Within r²SCAN+rVV10, the reaction Si-Si + H2 → Si-H + H-Si of one molecule with one Si-Si bond in silicon-rich amorphous SiN:H containing 13 at.% hydrogen (modeled as Si52N56H16) (for the bond with the lowest-lying transition state identified) (remark: barely checked against measurements; the glass is a bond-switching model; probably about 0.2 eV too low, to judge by coupled cluster on molecules) is found to have an activation barrier (from the molecule's lowest state beside the bond) of 1.46 eV.
The reaction Zr* + F* + SiH4(g) → ZrH* + SiH3F(g) at a top Zr atom (originally bonded to 6 F) on β-ZrF4(-111) surface (1.80 nm^2 surface supercell) was studied in rev-vdW-DF2//r²SCAN+rVV10 (remark: not checked against measurements), where its reaction energy of the ligand's uptake equals 1.13 eV.